DFT results

| crystal | symmetry | system | theory | remark | result |
|---|---|---|---|---|---|
| rhombohedral SmLiTe2 | R-3m | - | r2SCAN meta-GGA | doubtful: the cell isn't fully relaxed | mean atomic volume 30.4 Å³/atom |
| tetragonal Ni2YSi2 | P4/nmm | - | r2SCAN+rVV10 | - | density of electronic states g(E) within roughly 0.4 eV on either side of the Fermi level 0.486 states/eV per atom |
| tetragonal InFe2S2 | I4/mmm | - | HSE06 hybrid DFT | - | density of electronic states g(E) within roughly 0.4 eV on either side of the Fermi level 0.225 states/eV per atom |
| orthorhombic HgAsP | Pbcm | 2 + 2 superlattice | r2SCAN meta-GGA | doubtful: it includes the strain energy of another functional's geometry | ΔE_f 0.06 eV/atom |